hexagonal GaN, Al–Li defect pair (AlGa–LiGa), spin state with total moment 2 μB for defect charge 0 and 1 μB for defect charge -1 by HISS (remark: from an extrapolated curve; such barriers missed their lab check, and real ones can be far lower) → classical e⁻ capture barrier (CCD curve crossing, q_initial = 0) 1.26 eV, classical activation energy for hole capture at charge -1, from the CC diagram 0.03 eV
monoclinic HfO2, W–H defect pair (W(Hf)–H(i)), μ_tot(q = +2) = 1 μB, μ_tot(q = +1) = 2 μB, q = +1 in a metastable atomic configuration by r²SCAN (remark: the spin is unsure; the pair isn't bound at some charges; the host also self-traps holes; from an extrapolated curve; such barriers missed their lab check, and real ones can be far lower) → classical activation energy for hole capture at charge +1, from the CC diagram 0.85 eV
bixbyite In2O3 (Ia-3), vacancy of In next to a vacancy of O, on the In site with 6 O neighbours at a mean 2.19 Å, net spin 1 μB at charge 0 and 0 μB at charge -1 by HSE06 (remark: one charge is never the lowest (negative U); such barriers missed their lab check, and real ones can be far lower) → classical e⁻ capture barrier (CCD curve crossing, q_initial = 0) 0.00 eV, activation barrier for capture of an electron at charge 0, Marcus model 0.00 eV
tetragonal SrTiO3 (I4/mcm), Cr on Ti's site, net spin 2 μB at charge 0 and 3 μB at charge -1 by HISS (remark: the carrier changes its orbital on the way; depends on the cell's size; may include a distortion of the host itself; from an extrapolated curve; such barriers missed their lab check, and real ones can be far lower) → classical activation energy for hole capture at charge -1, from the CC diagram 0.01 eV
hexagonal La2O3 (P-3m1, no. 164), Cu atom occupying a La lattice site (CuLa), spin state with total moment 2 μB for defect charge +2 and 1 μB for defect charge +1 by HSE06 (remark: it has rearranged away from the named sites; the same atoms are lower as another defect; the host also self-traps holes; from an extrapolated curve; such barriers missed their lab check, and real ones can be far lower) → classical activation energy for hole capture at charge +1, from the CC diagram 0.06 eV, Marcus hole-capture barrier, q = +1 0.06 eV
4H-SiC (P6_3mc, no. 186), B–Mg defect pair (BSi–MgSi), both on k sites of Si, spin moment 2 μB in charge state +1 and 3 μB in charge state 0 by HISS (remark: the spin is unsure; a lower electronic state was found; the carrier changes its orbital on the way; from an extrapolated curve; such barriers missed their lab check, and real ones can be far lower) → classical activation energy for hole capture at charge 0, from the CC diagram 0.11 eV
zinc-blende SiGe (F-43m), Ga on Si's site next to a vacancy of Ge, an ordered alloy, net spin 1 μB at charge 0 and 2 μB at charge -1 by HSE06 (remark: the same atoms are lower as another defect; the spin is unsure; the carrier changes its orbital on the way; from an extrapolated curve; such barriers missed their lab check, and real ones can be far lower) → classical e⁻ capture barrier (CCD curve crossing, q_initial = 0) 0.33 eV
HfZrO4 (Pc, no. 7), Sb atom occupying a Hf lattice site (SbHf), μ_tot(q = -2) = 1 μB, μ_tot(q = -3) = 0 μB, q = -3 in a metastable atomic configuration by HSE06 (remark: one charge is never the lowest (negative U); the same atoms are lower as another defect; such barriers missed their lab check, and real ones can be far lower) → classical e⁻ capture barrier (CCD curve crossing, q_initial = -2) 0.14 eV
sapphire (Al2O3), Hf–H defect pair (Hf(Al)–H(i)), μ_tot(q = -1) = 1 μB, μ_tot(q = -2) = 0 μB, q = -1 in a metastable atomic configuration by HISS (remark: one vibration describes it poorly; such barriers missed their lab check, and real ones can be far lower) → classical e⁻ capture barrier (CCD curve crossing, q_initial = -1) 0.07 eV, activation barrier for capture of an electron at charge -1, Marcus model 0.01 eV
InGaZnO4 (P2/m, no. 10), Al–vacancy defect pair (AlZn–VZn), cation-ordered cell, M = 1 μB at charge 0, M = 0 μB at charge -1 by HISS (remark: one charge is never the lowest (negative U); the carrier changes its orbital on the way; such barriers missed their lab check, and real ones can be far lower) → classical e⁻ capture barrier (CCD curve crossing, q_initial = 0) 0.18 eV, activation barrier for capture of an electron at charge 0, Marcus model 0.27 eV, Marcus hole-capture barrier, q = -1 0.00 eV
zincite (ZnO), Sn atom occupying a Zn lattice site (SnZn), spin state with total moment 0 μB for defect charge +2 and 1 μB for defect charge +1 by HISS (remark: from an extrapolated curve; such barriers missed their lab check, and real ones can be far lower) → classical e⁻ capture barrier (CCD curve crossing, q_initial = +2) 0.01 eV, activation barrier for capture of an electron at charge +2, Marcus model 0.02 eV
wurtzite AlN (P63mc), C on N's site next to a vacancy of Al, net spin 0 μB at charge -2 and 1 μB at charge -3, in a metastable form at charge -2 by HISS (remark: the pair isn't bound at some charges; such barriers missed their lab check, and real ones can be far lower) → classical e⁻ capture barrier (CCD curve crossing, q_initial = -2) 1.96 eV, activation barrier for capture of an electron at charge -2, Marcus model 1.87 eV
cubic BAs (F-43m), Mn on B's site, net spin 4 μB at charge 0 and 5 μB at charge -1 by HISS (remark: from an extrapolated curve; such barriers missed their lab check, and real ones can be far lower) → classical activation energy for hole capture at charge -1, from the CC diagram 0.45 eV
diamond cubic Si, Al–Sn defect pair (AlSi–SnSi), spin state with total moment 1 μB for defect charge 0 and 0 μB for defect charge -1 by HISS (remark: the pair isn't bound at some charges; from an extrapolated curve; such barriers missed their lab check, and real ones can be far lower) → classical e⁻ capture barrier (CCD curve crossing, q_initial = 0) 0.92 eV, classical activation energy for hole capture at charge -1, from the CC diagram 0.06 eV
baddeleyite (ZrO2), C atom occupying an O lattice site (CO), O site, CN = 3 (Zr), d_avg = 2.09 Å, M = 0 μB (q = +4), 1 μB (q = +3) by DD-r²SCAN (remark: it has rearranged away from the named sites; the host also self-traps holes; such barriers missed their lab check, and real ones can be far lower) → classical activation energy for hole capture at charge +3, from the CC diagram 0.50 eV, Marcus hole-capture barrier, q = +3 0.48 eV
B3 AlAs, antisite Al on the As sublattice (AlAs), spin state with total moment 2 μB for defect charge +2 and 3 μB for defect charge +1 by r²SCAN (remark: one charge is never the lowest (negative U); one charge would lose its carrier to a band; from an extrapolated curve; such barriers missed their lab check, and real ones can be far lower) → classical e⁻ capture barrier (CCD curve crossing, q_initial = +2) 0.72 eV
cubic GaAs, N–H defect pair (N(As)–H(i)), μ_tot(q = 0) = 1 μB, μ_tot(q = -1) = 0 μB, q = -1 in a metastable atomic configuration by HISS (remark: from an extrapolated curve; such barriers missed their lab check, and real ones can be far lower) → classical activation energy for hole capture at charge -1, from the CC diagram 1.11 eV
beta-Ga2O3 (C2/m, no. 12), F–vacancy defect pair (FO–VGa), mean bond lengths 1.84 Å to the 4 O neighbours of the Ga site and 1.91 Å to the 3 Ga neighbours of the O site, net magnetization 1 μB at charge -1 and 0 μB at charge -2, metastable configuration of charge -1 by HSE06 (remark: the carrier changes its orbital on the way; the host also self-traps holes; from an extrapolated curve; such barriers missed their lab check, and real ones can be far lower) → classical activation energy for hole capture at charge -2, from the CC diagram 0.04 eV
β-Si3N4, Mg–Ti defect pair (MgSi–TiSi), spin state with total moment 1 μB for defect charge +1 and 0 μB for defect charge 0 by r²SCAN (remark: the spin is unsure; one charge would lose its carrier to a band; depends on the cell's size; such barriers missed their lab check, and real ones can be far lower) → classical activation energy for hole capture at charge 0, from the CC diagram 0.14 eV, Marcus hole-capture barrier, q = 0 0.14 eV
zinc-blende CdTe (F-43m), Au on Cd's site, net spin 1 μB at charge 0 and 0 μB at charge -1 by HSE06 (remark: such barriers missed their lab check, and real ones can be far lower) → classical e⁻ capture barrier (CCD curve crossing, q_initial = 0) 1.38 eV, activation barrier for capture of an electron at charge 0, Marcus model 2.02 eV, Marcus hole-capture barrier, q = -1 0.08 eV
rutile SnO2, P atom occupying an O lattice site (PO), spin state with total moment 1 μB for defect charge +4 and 0 μB for defect charge +3 by HISS (remark: it has rearranged away from the named sites; one charge is never the lowest (negative U); the same atoms are lower as another defect; an unsure charge correction; from an extrapolated curve; such barriers missed their lab check, and real ones can be far lower) → classical e⁻ capture barrier (CCD curve crossing, q_initial = +4) 0.01 eV, activation barrier for capture of an electron at charge +4, Marcus model 0.00 eV, Marcus hole-capture barrier, q = +3 2.02 eV
Cu2O (Pn-3m, no. 224), Cl atom occupying an O lattice site (ClO), μ_tot(q = 0) = 1 μB, μ_tot(q = -1) = 0 μB, q = -1 in a metastable atomic configuration by HISS (remark: it has rearranged away from the named sites; one charge is never the lowest (negative U); such barriers missed their lab check, and real ones can be far lower) → classical e⁻ capture barrier (CCD curve crossing, q_initial = 0) 0.36 eV, activation barrier for capture of an electron at charge 0, Marcus model 0.26 eV, Marcus hole-capture barrier, q = -1 1.68 eV
anatase TiO2, vacant Ti site (VTi), μ_tot(q = 0) = 2 μB, μ_tot(q = -1) = 1 μB, q = -1 in a metastable atomic configuration by DD-r²SCAN (remark: one charge is never the lowest (negative U); the host also self-traps holes; from an extrapolated curve; such barriers missed their lab check, and real ones can be far lower) → classical activation energy for hole capture at charge -1, from the CC diagram 0.12 eV, Marcus hole-capture barrier, q = -1 0.05 eV
rock-salt MgO, Os atom occupying a Mg lattice site (OsMg), spin state with total moment 0 μB for defect charge 0 and 1 μB for defect charge -1 by HSE06 (remark: from an extrapolated curve; such barriers missed their lab check, and real ones can be far lower) → classical e⁻ capture barrier (CCD curve crossing, q_initial = 0) 0.44 eV, activation barrier for capture of an electron at charge 0, Marcus model 0.43 eV